We ran DFT (r2SCAN) on the recoil ejection of Hf from the surface of rearranged form of bare monoclinic HfO2(001), then modified (added HCl: 0.9 per nm²) (kick along the outward normal to the Hf atom, which has 5 Hf-O and 1 Hf-Cl bonds to the surface and lies 1.97 Å below the highest atom, 1.06 nm² cell at 0 K) and found that its mean length of its Hf-O bonds to the surface (before the kick) is 2.09 Å, its length of its Hf-Cl bond to the surface (before the kick) is 2.56 Å, its Bader charge of the kicked Hf (before the kick) is 2.57 e, its mean Bader charge of the Cl bonded to it (before the kick) is -0.71 e and its mean Bader charge of the O bonded to it (before the kick) is -1.28 e.